First-principles data

According to r2SCAN with half a core hole, a random O atom in amorphous InGaZnO4 with a low mass density of 4.75 g cm⁻³ (defectless) (remark: such values missed their lab check; a learned potential made the glass) has an onset of the O K-edge absorption (where the cross-section reaches 0.25 Mb, with 1 eV broadening, calibrated to ZnO's measured peak, mean over 64 sites) of 531.86 eV, an onset of the O K-edge absorption (where the cross-section reaches 0.25 Mb, with 1 eV broadening, calibrated to ZnO's measured peak, lowest of 64 sites) of 530.54 eV, an onset of the O K-edge absorption (where the cross-section reaches 0.25 Mb, with 1 eV broadening, calibrated to ZnO's measured peak, highest of 64 sites) of 533.46 eV, a scatter (1σ) of the onset of the O K-edge absorption (over 64 sites) of 0.59 eV, an onset of the O K-edge absorption (where the cross-section reaches 0.25 Mb, with 1 eV broadening, calibrated to ZnO's measured peak, mean over the 7 sites where it's bonded to 2 Ga and 1 Zn) of 532.67 eV and an onset of the O K-edge absorption (where the cross-section reaches 0.25 Mb, with 1 eV broadening, calibrated to ZnO's measured peak, mean over the 9 sites where it's bonded to 2 In and 1 Ga) of 531.54 eV.
At the LAK with a full core hole on r2SCAN geometries level, an O atom (neighbours Zn at 2.05 Å (which has 5 O), Ga at 2.09 Å (5 O), In at 2.23 Å (6 O), In at 2.26 Å (6 O)) in In-Ga-Zn oxide (amorphous, 3:2:1 metal atomic ratio) (quenched sample no. 1, free of defects, convolved with a 1 eV broadening function, energies calibrated on the observed peak of ZnO) (remark: such values missed their lab check; a learned potential made the glass) shows an onset of the O K-edge absorption (where the cross-section reaches 0.25 Mb) of 531.53 eV, a centroid of the O K-edge absorption (over 528 to 548 eV) of 538.38 eV, a peak energy of the O K-edge absorption (1st of 3 peaks) of 534.0 eV, a peak energy of the O K-edge absorption (2nd of 3 peaks) of 538.1 eV and a peak energy of the O K-edge absorption (3rd of 3 peaks) of 545.2 eV.
At the r2SCAN with a full core hole level, an O atom (neighbours Ga at 1.93 Å (which has 4 O), In at 2.20 Å (5 O), In at 2.37 Å (5 O), In at 2.42 Å (6 O); 3.18 Å from the defect) at an O vacancy (charge 0; the missing O was bonded to 2 In and 2 Ga; nearest metals Ga at 1.7 Å, In at 2.3 Å, Ga at 2.4 Å, In at 2.5 Å and Ga at 3.5 Å) in indium gallium oxide (amorphous, 3 In per 1 Ga) (1 eV smearing, energy calibration from the experimental ZnO peak position) (remark: such values missed their lab check; a learned potential made the glass; the structure isn't a minimum in HSE06; it may ionize in a larger cell) shows an onset of the O K-edge absorption (where the cross-section reaches 0.25 Mb) of 531.83 eV, a centroid of the O K-edge absorption (over 528 to 548 eV) of 537.93 eV, a peak energy of the O K-edge absorption (1st of 2 peaks) of 533.2 eV and a peak energy of the O K-edge absorption (2nd of 2 peaks) of 539.0 eV.
According to LAK with a full core hole on r2SCAN geometries, an O atom (neighbours Ga at 1.93 Å (which has 5 O), Ga at 1.95 Å (4 O), Zn at 2.01 Å (4 O), Zn at 2.22 Å (4 O); 2.64 Å from the defect) at an O vacancy (charge 0; the missing O was bonded to 1 Ga and 3 Zn; nearest metals Zn at 1.4 Å, Zn at 1.8 Å, Zn at 2.1 Å, Ga at 2.2 Å and Ga at 3.5 Å) in gallium zinc oxide (amorphous, 1 Ga per 1 Zn) (1 eV smearing, energy calibration from the experimental ZnO peak position) (remark: such values missed their lab check; a learned potential made the glass) has an onset of the O K-edge absorption (where the cross-section reaches 0.25 Mb) of 532.04 eV, a centroid of the O K-edge absorption (over 528 to 548 eV) of 539.04 eV, a peak energy of the O K-edge absorption (1st of 3 peaks) of 533.8 eV, a peak energy of the O K-edge absorption (2nd of 3 peaks) of 539.7 eV and a peak energy of the O K-edge absorption (3rd of 3 peaks) of 542.6 eV.
At the r2SCAN with half a core hole level, an O atom (neighbours Ga at 1.81 Å (which has 4 O), Ga at 1.83 Å (4 O), Zn at 2.04 Å (5 O)) in gallium zinc oxide (amorphous, 2 Ga per 1 Zn) (quenched sample no. 7, free of defects, convolved with a 1 eV broadening function, energies calibrated on the observed peak of ZnO) (remark: such values missed their lab check; a learned potential made the glass) shows an onset of the O K-edge absorption (where the cross-section reaches 0.25 Mb) of 532.57 eV, a centroid of the O K-edge absorption (over 528 to 548 eV) of 539.03 eV, a peak energy of the O K-edge absorption (1st of 2 peaks) of 536.7 eV and a peak energy of the O K-edge absorption (2nd of 2 peaks) of 544.1 eV.
At the LAK with a full core hole on r2SCAN geometries level, an O atom (neighbours Ga at 1.83 Å (which has 4 O), In at 2.13 Å (5 O), In at 2.16 Å (6 O)) in In-Ga-Zn oxide (amorphous, 2:1:1 metal atomic ratio) (quenched sample no. 5, free of defects, convolved with a 1 eV broadening function, energies calibrated on the observed peak of ZnO) (remark: such values missed their lab check; a learned potential made the glass) shows an onset of the O K-edge absorption (where the cross-section reaches 0.25 Mb) of 531.83 eV, a centroid of the O K-edge absorption (over 528 to 548 eV) of 538.19 eV, a peak energy of the O K-edge absorption (1st of 3 peaks) of 533.5 eV, a peak energy of the O K-edge absorption (2nd of 3 peaks) of 536.6 eV and a peak energy of the O K-edge absorption (3rd of 3 peaks) of 540.1 eV.
At the r2SCAN with half a core hole level, an O atom (of a hydroxyl; neighbours In at 2.23 Å (which has 6 O), In at 2.26 Å (5 O), In at 2.40 Å (6 O); H at 0.984 Å; 0.98 Å from the defect) at interstitial H (charge +1; as a hydroxyl; nearest metals Ga at 2.5 Å, In at 2.6 Å, In at 2.6 Å, In at 2.8 Å and Zn at 3.2 Å) in In-Ga-Zn oxide (amorphous, 2:3:1 metal atomic ratio) (1 eV smearing, energy calibration from the experimental ZnO peak position) (remark: such values missed their lab check; a learned potential made the glass; includes a lasting rearrangement of the glass) shows an onset of the O K-edge absorption (where the cross-section reaches 0.25 Mb) of 533.47 eV, a centroid of the O K-edge absorption (over 528 to 548 eV) of 539.59 eV, a peak energy of the O K-edge absorption (1st of 2 peaks) of 534.9 eV and a peak energy of the O K-edge absorption (2nd of 2 peaks) of 539.3 eV.
According to r2SCAN with a full core hole, an O atom (neighbours Zn at 1.98 Å (which has 4 O), In at 2.10 Å (5 O), Zn at 2.12 Å (5 O), In at 2.23 Å (5 O)) in indium zinc oxide (amorphous, 1 In per 2 Zn) (quenched sample no. 4, free of defects, convolved with a 1 eV broadening function, energies calibrated on the observed peak of ZnO) (remark: such values missed their lab check; a learned potential made the glass) has an onset of the O K-edge absorption (where the cross-section reaches 0.25 Mb) of 531.51 eV, a centroid of the O K-edge absorption (over 528 to 548 eV) of 538.46 eV, a peak energy of the O K-edge absorption (1st of 4 peaks) of 534.0 eV, a peak energy of the O K-edge absorption (2nd of 4 peaks) of 537.0 eV, a peak energy of the O K-edge absorption (3rd of 4 peaks) of 541.9 eV and a peak energy of the O K-edge absorption (4th of 4 peaks) of 544.8 eV.